We ran r2SCAN on a Zn atom (neighbours O at 1.89, 1.92, 2.00 and 2.05 Å; nearest metal Ga at 2.99 Å) in reduced-density amorphous InGaZnO₄ (ρ = 4.75 g cm⁻³) (melt-quench model no. 5, without defects) (remark: not checked against measurements; a learned potential made the glass) and found that its Zn 1s XPS binding energy shift (initial-state approximation) referenced to the mean of all Zn sites in the defect-free film is -0.28 eV.